## Mn2FeZn [P4/mmm]
MACE-MPA-0 (machine-learned potential) results
elastic stiffness constant C44: 110.7 GPa
Poisson's ratio (Voigt–Reuss–Hill average): 0.315
polycrystalline longitudinal elastic wave velocity v_l: 4.990 km/s
isotropic aggregate V_S: 2.594 km/s
Debye temperature derived from elastic moduli: 371.0 K

## LaMg6In2 [P4/mmm]
PET-OMat-S (machine-learned potential) results
elastic stiffness constant C44: 23.27 GPa
Poisson's ratio (Voigt–Reuss–Hill average): 0.286
polycrystalline longitudinal elastic wave velocity v_l: 4.192 km/s
isotropic aggregate V_S: 2.293 km/s
Debye temperature derived from elastic moduli: 259.4 K